DFT results

Calculations on a Sb-vacancy complex (V<sub>Si</sub>–Sb<sub>Si</sub>) in c-Si (charge 0, spin 1/2, about Cs symmetry, nucleus: Si with 4 Si at 2.36 Å, 3.83 Å from the atom with the most spin) with HSE (remark: the ground state is unsure; the isotropic part lacks core polarization) yield a smallest-magnitude principal value of the ²⁹Si hyperfine tensor of -22.2 MHz, an intermediate-magnitude principal value of the ²⁹Si hyperfine tensor of -23.2 MHz and a silicon-29 hyperfine interaction along the principal axis of strongest coupling of -37.6 MHz.